Simulation summary

Task: estimate the PBEsol result for the (110) surface of TaRuAu in I4mm (11.7 Å film).
Answer: γ_surf 2.13 J m-2

Task: estimate the r2SCAN+D3(BJ)-ATM result for a neutral gallium-on-silicon antisite (Ga_Si) in PtGaSi in P4/nmm, tetragonal (24-atom cell, chemical potentials of the pure elements).
Answer: defect formation enthalpy ΔHf -0.12 eV